Simulation summary

Within DFT (r2SCAN), HfZr2TiN4 in Cm (remark: doubtful: it includes the strain energy of another functional's geometry) is found to have an energy relative to the Pmm2 order with 62% unlike pairs of -6.506 meV/atom.